Computed values

Task: estimate the DFT (r2SCAN) result for tetragonal NdCo₂Ge₂ in I4/mmm, no. 139.
Answer: Nd 5d projected DOS at the Fermi level (states/eV per Nd atom) 0.57, Co 3d projected DOS at the Fermi level (states/eV per Co atom) 0.75, Ge 4s projected DOS at the Fermi level (states/eV per Ge atom) 0.027 and Ge 4p projected DOS at the Fermi level (states/eV per Ge atom) 0.22

Task: estimate the DFT (r2SCAN) result for CaLa2GeN in P4/mmm.
Answer: density of states at the Fermi level 0.44 per eV per atom